Simulation summary

La5Li3Nb2O26Ti6 (P2, No. 3) by r2SCAN meta-GGA → ρ_calc 5.11 g/cm³, formation energy ΔEcp relative to the most competing phases 32 meV atom⁻¹, atomization energy per atom 6.66 eV per atom
AlN (F-43m), temperature: 300 by Boltzmann equation in r2SCAN+rVV10 → mean phonon thermal conductivity κph at room temperature calculated using r2SCAN with van der Waals corrections 321.5 W/m-K, minimum over directions of the lattice thermal conductivity κl at room temperature from r2SCAN Boltzmann transport 321.45 W/m-K, max/min LTC anisotropy at room temperature (DFT-r2SCAN + BTE) 1.00, mean fractional phonon linewidth at room temperature from r²SCAN Boltzmann transport calculations 0.20 %, off-diagonal share of the lattice thermal conductivity at room temperature from r2SCAN Boltzmann transport 1.00 %; vs experiment: AlN (phase not stated): thermal conductivity = 266 W/(m K) (ceramic, 293 K, sintered with Y2O3 96 h at 1900 C, no grain boundary phase left, 0.04 wt% O, laser flash)
Fe24Zr5 (I-43m, No. 217) by r2SCAN, at 300 K with vibrations → V(300 K) from r2SCAN with phonon contributions 13.77 Å3/atom
Cs2CuKSiTe4 (P212121, No. 19) by r2SCAN meta-GGA → G-modulus 9 GPa, E 21 GPa
BrInO3Se (Pnma, No. 62) by r2SCAN meta-GGA → ρ_calc 4.95 g/cm³, formation energy ΔEcp relative to the most competing phases 42 meV atom⁻¹, atomization energy per atom 3.59 eV per atom
TiP-type HfAs (P63/mmc) by r2SCAN meta-GGA → phonon-limited resistivity at room temperature along the most conductive direction (r2SCAN) 31.91 μΩ cm, resistivity anisotropy ρ_max/ρ_min (r2SCAN) 1.71, ρph(77 K) from Ziman's formula with r2SCAN 6.63 μΩ cm, phonon-limited temperature coefficient of resistivity α (r2SCAN, 300 K) 0.355 % per K, Drude relaxation time at room temperature (r2SCAN) 13.9 fs, r2SCAN plasma frequency 3.08 eV
tetragonal GeP by r2SCAN meta-GGA → G-modulus 58 GPa, E 143 GPa
CLaNi (P42/mmc, No. 131), (102) facet, NSP calculation by r2SCAN meta-GGA → vacuum work function 2.78 eV
F2NiS4W2 (P-3m1, No. 164) by r2SCAN meta-GGA → ρ_calc 6.52 g/cm³, formation energy ΔEcp relative to the most competing phases 40 meV atom⁻¹, atomization energy per atom 5.11 eV per atom
Au4SrZn (P-6m2, No. 187), (30-31) facet by r2SCAN meta-GGA → surface energy per unit area 0.81 J m⁻²
ordered BeTe0.8S0.2 (P21, No. 4) by an optimally tuned hybrid with spin-orbit coupling → theoretical energy band gap 3.37 eV
In4Sn (I4/m, No. 87) by r2SCAN+rVV10 → plasma frequency ωp along a 9.98 eV, plasma frequency along the b axis 9.98 eV, c-axis plasma frequency 9.08 eV, highest Drude plasma frequency along any direction 9.98 eV
AgScTe4V2 (P21/m, No. 11), temperature: 300 by r2SCAN meta-GGA → 4ph scattering rate Γ_4ph normalised by the total rate for heat-carrying modes at room temperature (BTE with r2SCAN force constants) 15.8 %, thermal-conductivity-weighted median phonon mean free path at room temperature from r2SCAN BTE calculations 9.0 nm
ordered Mg0.2Zn0.8Te (P3m1, No. 156) by r2SCAN+rVV10 → V/N 29.1 Å3/atom
S6Se2V5 (C2/m, No. 12) by r2SCAN meta-GGA → theoretical energy band gap 0.18 eV
ZnSc12N13 (I4/m) by r2SCAN meta-GGA → incompressibility 209 GPa
LiN3NbTc (Pnma, No. 62), NSP calculation by r2SCAN meta-GGA → ρ_calc 6.78 g/cm³, atomization energy per atom 5.56 eV per atom, density of states at the Fermi level 0.137 per eV per atom
GaPt2S2Sb (P21, No. 4) by HSE06 hybrid DFT → theoretical minimum direct band gap 0.98 eV, ρ_calc 9.86 g/cm³, formation energy ΔEcp relative to the most competing phases 36 meV atom⁻¹
PSn (Cmcm, No. 63) by r2SCAN meta-GGA → V/N 23.1 Å3/atom
Th3P4-type Sb4Th3 by r2SCANh → net spin moment 0.00 Bohr magnetons per atom
hexagonal C40 Si2Ti, spin-orbit: if heavy by r2SCAN meta-GGA → ρph(300 K) along the best-conducting direction (r2SCAN, SOC-corrected where applicable) 12.34 μΩ cm, resistivity anisotropy ρ_max/ρ_min (r2SCAN, with any spin-orbit correction) 1.42, ρph(77 K) from Ziman's formula (r2SCAN, with any SOC correction) 0.87 μΩ cm, relative increase in electron-phonon resistivity with temperature at room temperature in r²SCAN (spin-orbit correction included, if any) 0.424 % per K, Drude relaxation time at room temperature 14.1 fs, r2SCAN plasma frequency 5.04 eV; vs experiment: Si2Ti (Fddd): plasma energy = 4.2 eV (optical)
Bi2OTa6 (P-4m2, No. 115) by r2SCAN+rVV10 → ρ_calc 15.74 g/cm³, formation energy ΔEcp relative to the most competing phases 310 meV atom⁻¹, atomization energy per atom 6.63 eV per atom, density of states at the Fermi level 0.30 per eV per atom
Hf2MgN3 (C2/m, No. 12), (10-1) facet by r2SCAN meta-GGA → vacuum work function 1.97 eV
GeHg2Te4 (Pmn21, No. 31) by r2SCAN+rVV10 → net spin moment 0.00 Bohr magnetons per atom